When tetragonal CaLa2S4 (I-42d, No. 122) (+2% equibiaxial strain in (001)) is calculated with PBEsol, the hole effective mass (harmonic mean over directions) is 0.813 m0, the energy relative to the unstrained structure is 7.834 meV atom⁻¹ and the mean in-plane stress (negative in compression) is 2.687 GPa. We ran PBEsol on monoclinic Sc2TaNbO8 (P2, No. 3) (uniaxial [100] strain of +2.4%) (remark: doubtful) and found that its hole effective mass (harmonic mean over directions) is 2.442 m0.